Calculations on Hg2Zn3S5 (R3m) (+2% uniaxial strain along [11-20]) with SevenNet-l3i5 (machine-learned potential) (remark: without LO-TO splitting) yield a top zone-centre optical mode of 312 cm⁻¹.
With rVV10, we obtain for In4Se3S (R3m) (+1% biaxial strain in the (0001) plane) a wavenumber of the lowest-lying optical phonon at the Brillouin zone centre (negative if imaginary) of 20.27 cm⁻¹.
With PBEsol, we obtain for Sc<sub>2</sub>NbB<sub>6</sub> (P6/mmm, no. 191) a wavenumber of the lowest-lying optical phonon at the Brillouin zone centre (negative if imaginary) of 278.5 cm⁻¹, an e-ph resistivity at 300 K (I ∥ ab) of 7.336 uOhm cm, a phonon contribution to the c-axis resistivity at 300 K of 8.902 uOhm cm, a total EPC strength λ of 0.219 and an electron mean free path λ (300 K) of 19.98 nm.
Calculations on Ni<sub>6</sub>SnSb (P-6m2, no. 187) with HSE06 yield a K<sub>0</sub> of 186 GPa.